We ran optB88-vdW on CoSi (P21/c) and found that its volume per atom is 11.1 A^3/atom.

We ran WC on MnGa (Pm-3m) and found that its volume per atom is 12.5 A^3/atom.

We ran rev-vdW-DF2 on Ta3Hg (Pm-3n) and found that its volume per atom is 18.3 A^3/atom.

We ran r2SCAN meta-GGA on MgHgSe2 (I-42d) and found that its volume per atom is 27.8 A^3/atom.

When GaAl2P2Sb (I-4m2) (at 1 GPa) is calculated with PBEsol+D3, the volume per atom is 22.5 A^3/atom.

When HfNbO4 (I-4m2) (at 12 GPa) is calculated with vdW-DF3-opt2, the volume per atom is 12.3 A^3/atom.

When LiAg2SbS4 (I-4) is calculated with PET-OMat-S (machine-learned potential), the volume per atom is 23.8 A^3/atom.

When LaYCuZn (F-43m) is calculated with PET-OMat-S (machine-learned potential), the volume per atom is 23.8 A^3/atom.